formula; symmetry; case; functional; density of states N(E) averaged over approximately E_F ± 0.4 eV [states/eV per atom]; E_strained − E_unstrained [meV atom⁻¹]; average of the two in-plane principal stresses (tension taken as positive) [GPa]
O8TaW3; Pmmm; (100) in-plane biaxial strain of -2.25%, no out-of-plane cell relaxation; GGA-PBE; 0.391; 27.45; -17.54